compound; space group; system; method; remark; result
HfS2 (P-3m1) with 2.08% of the S sites occupied by N (6.2×10²⁰ cm⁻³); -; layered bulk, neutral dopants in a periodic supercell, undoped r2SCAN+rVV10 lattice parameters, without SOC; HSE06 on r²SCAN+rVV10 geometries; this method missed its lab check; "calculated bandgap shift of the undoped host with the same number of holes and a uniform compensating background -0.005 eV; m*_opt (undoped host + jellium, same hole concentration) 0.797 m₀; unscreened plasma frequency ħω_p (undoped host, same hole density, compensating jellium) 1.04 eV"
monoclinic zirconia; -; vacancy-Ta pair (V_O–Ta_Zr), charge 0, spin 1/2, on the O site with 4 Zr at a mean 2.21 Å, about C1 symmetry, nucleus: O with 3 Zr at 2.16 to 2.27 Å and 1 Ta at 2.22 Å, 2.22 Å from the atom with the most spin; PBEsol on HSE06 geometries; -; "¹⁷O isotropic hyperfine coupling constant 1.05 MHz; axial component of the ¹⁷O hyperfine tensor, (A∥ − A_iso)/2 -2.47 MHz; quadrupolar coupling constant χ of oxygen-17 -1.40 MHz; net spin within the atom's Voronoi cell 0.034 electrons"
reaction Ru(dmpd)2* + O* → Ru(dmpd)* + CH3C(CH2)CHC(CH2)(CH3)O* on Ru(10-15) precovered with 5.9 O per nm²; -; 1.69 nm² cell, dmpd: 2,4-dimethylpentadienyl; r²SCAN+rVV10//rev-vdW-DF2; "the same calculation in rev-vdW-DF2 missed its lab check on clean surfaces' barriers; the layer rearranges into a higher form than its reference, and a lower one may exist; the search may have missed a lower arrangement of the layer; DFT didn't follow the whole path; it binds differently on the clean surface; the clean surface's cell may differ in width; the clean surface's value is doubtful"; transition-state energy relative to that on the clean surface, both referenced to the gas phase 1.58 eV
rutile titanium dioxide; P42/mnm, No. 136; vacancy-Mg pair (V_O–Mg_Ti), charge +1, spin 1/2, about C1 symmetry, nucleus: Ti with 6 O at 1.82 to 2.24 Å, 2.24 Å from the atom with the most spin; PBEsol on HSE06 geometries; this charge is never the stable one; "isotropic HFCC of titanium-47 1.46 MHz; dipolar hyperfine constant T for ⁴⁷Ti (A∥ = a_iso + 2T) -0.09 MHz; ⁴⁷Ti quadrupolar coupling constant -16.4 MHz; net spin within the atom's Voronoi cell -0.014 electrons"
neutral aqueous hydrolysis of GeH2(SiH3)–OH (a cluster mimicking SiGe) at the Ge–O bond; -; 3 additional explicit water molecules, pure water, associative mechanism; B3LYP-D4/C-PCM; this method missed its lab check; increase in Gibbs energy at 25 °C across the pair of points setting the barrier in ωB97M-V 94.0 kJ mol⁻¹
O on B's site beside O on N's site in free-standing monolayer h-BN; -; -; dielectric-dependent range-separated hybrid r²SCAN; -; "stable charge state at midgap Fermi level 0.00 e; highest accessible stable charge state q 1 e; minimum stable defect charge q_min -1 e"
hydrogenated amorphous carbon (a-C:H) with 36% H (modelled as C96H54); -; reaction C=C + NH3 → C(NH2)-CH of one molecule with one C=C bond, lowest found in a search over such bonds; r²SCAN on r²SCAN+rVV10 geometries; "the same calculation in r2SCAN+rVV10 missed its lab check on reaction energies; the glass is a bond-switching model"; ΔE_rxn (vs. free molecule + empty glass, negative = favourable) -0.80 eV
Si–F bond cleavage in Si(OH)3-F by OH⁻ in aqueous solution; -; 1 M etchant, 6 more waters treated explicitly, associative channel; r²SCAN-D4/SMD//B3LYP-D4; this method missed its lab check; "effective activation Gibbs energy at 25 °C (maximum rise above the lowest preceding minimum, reactants included) 54.1 kJ mol⁻¹; log10 of the pseudo-first-order Eyring rate constant per bond in s⁻¹ at 25 °C and 1 mol/L etchant 3.3"
(V_O + N) near the interface of GaN(0001) with overlying HfO2; -; Ga-face (0001) GaN/a-HfO2 interface 1, 0.8 Å into the HfO2; TASK; "one site in one model; shallow levels aren't counted; includes a wider rearrangement of the stack; a more oxidized form may be more stable"; "equilibrium charge state with E_F = E_VBM of GaN 3 e; q (E_F at GaN CBM) -1 e"
bilayer of MoSiGeN4 (N-Si-N-Mo-N-Ge-N from the bottom) on WSi2N4 in AbBcBbA CaAbAaC stacking; -; site letters run upward, cations lowercase and anions uppercase, layers constrained to equal in-plane lattice constants; optB86b-vdW; not checked against measurements; "E_v vs. top-surface vacuum level -5.934 eV; CBM energy referenced to the top-surface vacuum level -4.474 eV"
La on Si's site with added H near the interface of nitrided SiO2 on the polar faces of 4H-SiC; -; nitrided SiO2/4H-SiC interface 1 (Si face, (0001)), 2.9 Å into the 4H-SiC; DFT (r2SCAN); "one site in one model; not checked against measurements"; "energy gained by moving H from an interstitial site 4.9 Å into 4H-SiC to the bound site, E_F at the valence-band edge of 4H-SiC 1.08 eV; hydrogen binding energy (> 0 if bound) relative to the interstitial 4.9 Å within 4H-SiC, E_F at mid-gap of 4H-SiC 1.49 eV; E_bind(H) w.r.t. H_i 4.9 Å into 4H-SiC, positive if bound, E_F at CBM(4H-SiC) -0.22 eV"
gaseous CuO(hfac); -; hfac: hexafluoroacetylacetonate; ωB97M-V//ωB97X-D3(BJ); -; GS spin multiplicity 3
rutile TiO2 with 1 Pb for Ti and 2 Ta for Ti in 16 formula units; -; lowest arrangement found, stress-free, space group P1; r²SCAN+rVV10; "not checked against measurements; the rutile cell can't hold a distortion that may lower it"; "average distance from Ti to its bonded neighbors 1.955 Å; shortest Ti–ligand distance 1.836 Å; effective coordination number (ECN) of titanium 5.7; maximum deviation of titanium from its ideal crystallographic position 0.22 Å; average distance from Ta to its bonded neighbors 1.982 Å; shortest Ta–ligand distance 1.925 Å"
Pca2₁ ZrO2 with 6.25% Ga on cation sites, compensated by vacancies on 1.56% of O sites; -; Zr30Ga2O63 SQS (one configuration), (001) film strained biaxially by -2%, collective polarization reversal, anions crossing the cation planes, Pbcm-mediated; r²SCAN+rVV10; "this method missed its lab check; real films switch at far lower fields"; "intrinsic coercive field from the maximum slope of the switching path, forward 13.2 MV/cm; E_c (intrinsic, max. path slope, backward) 10.3 MV/cm"
Ge–Ge oxidation by H2O2(aq) in the GeH2(GeH3)-GeH3 cluster model of Ge; -; 3 additional explicit water molecules, 1 M etchant, single-step oxidation; ωB97M-V/SMD//B3LYP-D4; "this method missed its lab check; ωB97M-V's barriers for Ge and SiGe are far above those from measured etch rates"; "log10 of the pseudo-first-order Eyring rate constant per bond in s⁻¹ at 25 °C and 1 mol/L etchant -18.2; log_10 of the second-order transition-state theory rate constant per bond in M⁻¹ s⁻¹ (25 °C, dilute limit) -18.2"
gaseous CH3CHF2; -; name: 1,1-difluoroethane; binary-encounter-Bethe (BEB) theory on G0W0 levels//ωB97X-D3(BJ); not checked against measurements; "total EI cross section (15 eV) 0.128 Å²; total EI cross section (20 eV) 1.23 Å²; total EI cross section (30 eV) 3.54 Å²; total EI cross section (50 eV) 5.97 Å²; total EI cross section (70 eV) 6.88 Å²; total EI cross section (100 eV) 7.18 Å²"
interstitially dissolved N in the subsurface region of TiSi(210) terminated by Si and Ti; -; axes b < c < a, the most weakly bound atom of an adsorbed layer of 5.1 N atoms/nm² (5 per cell), with the others left on the surface, most stable site 2.15 to 4.3 Å deep; rev-vdW-DF2; this method missed its lab check on pure metals; energy with respect to surface-adsorbed N 0.95 eV
ScF3(100) at its fivefold site; -; "ligand transfer F* + TiCl4 → Cl* + TiFCl3, which hands Cl to a top Sc atom (originally bonded to 5 F; already with 1 Cl in place of as many F), 1.62 nm² surface cell"; r²SCAN+rVV10; not checked against measurements; adsorption energy before reaction (negative if bound) -1.26 eV
amorphous In-Zn oxide (In:Zn = 1:1); -; "In atom (neighbours O at 2.16, 2.21, 2.23, 2.25 and 2.32 Å; H at 1.80 Å; nearest metal Zn at 2.98 Å; 1.8 Å from the defect) at interstitial H (charge -1; as H on metal; nearest metals In at 1.8 Å, In at 2.7 Å, Zn at 2.9 Å, In at 2.9 Å and Zn at 3.5 Å)"; LAK on r²SCAN geometries; "such values missed their lab check, which had only other elements; a learned potential made the glass; the structure isn't a minimum in HSE06; usually not the lowest form at this charge; the sign means little, as η is near 1"; "C_Q(¹¹⁵In) 209 MHz; η (EFG) 0.97"
non-crystalline In–Ga–Zn oxide with [In]:[Ga]:[Zn] = 2:3:1; -; "Ga atom (bonded to 6 O; to 5 O without the defect; 3.89 Å from the defect) at an O vacancy holding one H (charge -1; as H on metal; the missing O was bonded to 2 In and 2 Ga; nearest metals Ga at 1.8 Å, In at 2.4 Å, Ga at 2.5 Å, In at 3.1 Å and In at 3.3 Å)"; DFT (r2SCAN); "not checked against measurements; a learned potential made the glass; it may ionize in a larger cell; metals trap two of the electrons, and in HSE06 such forms are almost never as stable as charge +1; without the cell's charged background, about 0.2 eV higher per unit of positive charge; with the core hole its sign may differ"; "initial-state Ga 1s core-level binding energy shift relative to the Ga average in the defect-free film 0.33 eV; Ga 1s binding energy shift in the initial-state approximation, relative to the same atom without the defect 0.57 eV"
α-cristobalite SiO2(101) with a single-silanol density of 4.9 nm⁻²; -; "reaction O-SiH3* + tBuOH → O-SiH2(OtBu)* + H2 (co-reactant's ligand exchange; following O-H* + SiH3(NiPr2) → O-SiH3* + HNiPr2; the grafted Si is bonded to one O of the surface), 1.63 nm² supercell"; HSE06-D3(BJ)//r²SCAN+rVV10 with a ωB97M-V cluster correction; "r2SCAN+rVV10 missed its lab check on barriers; a higher saddle may lie on the way"; "E_act (adsorbed reactants → TS) 1.79 eV; energy of the activated complex with the isolated reactants taken as zero 0.84 eV; reverse activation energy relative to the adsorbed products 2.23 eV"
Sb adatom on Au(100); -; -; r²SCAN+rVV10; this method missed its lab check on barriers; hopping diffusion barrier E_hop along the lowest-barrier direction 0.937 eV
orthorhombic rhodium silicide; Pnma, No. 62; Zr on the Si site, chemical potentials bounded by the elemental phases or spontaneous vacancy formation, competing compounds not considered; DFT (r2SCAN); not checked against measurements; "Zr impurity formation energy in the Rh-rich limit, referenced to bulk Zr -0.23 eV; Zr impurity formation energy in the Si-rich limit, referenced to bulk Zr 1.47 eV"
H-terminated diamond(001)-(2×1); -; reaction NH2(g) + H* → NH3(g) (abstraction by a radical) at a surface C atom, 1.01 nm² surface cell; r²SCAN+rVV10; not checked against measurements; "adsorption energy before reaction (negative if bound) -0.16 eV; reaction energy from separated reactants to separated products -0.24 eV; reaction energy from separated reactants to adsorbed products, before desorption -0.47 eV; desorption energy of the gaseous product 0.24 eV"